Simulation summary

compound	symmetry	case	functional	remark	electron effective mass [m₀]
CdSnO3	#167	-	WC	-	0.14
TiMnIrSn	F-43m	-	hybrid DFT (HSE06)	-	3.50
Na2HCl	#123	-	rVV10	-	0.43
SrCu3InSe4	#40	-	DFT (r2SCAN)	-	0.17
CdHgZn2S3Se	#8	-	DFT-PBEsol	-	0.09
C10H9N3	P-1	at 1.5 GPa	rVV10	doubtful	6.35
K2MnS2	#72	+0.75% strain applied along the [100] axis	DFT-PBEsol	-	3.86
C7Cl5N	#7	-	DFT (LDA)	doubtful	3.02
Sb2SSe2	#12	under 0.5 GPa	r²SCAN+rVV10	-	0.19
CCl4	#43	-	GLLB-SC	-	2.02
Pb2HgZn2Te5	#160	-	AK13	doubtful	0.29
Cs3NbSe2Te2	#42	-	DFT (r2SCAN)	-	1.03